Ag (silver) (Fm-3m), free-standing 2.37 nm thick (111) film, thickness of 10 atomic planes | r²SCAN | relaxed interlayer distance between layers 1 and 2 from the top 2.358 angstrom | relaxed interlayer distance between layers 2 and 3 from the top 2.346 angstrom | relaxed interlayer distance between layers 3 and 4 from the top 2.355 angstrom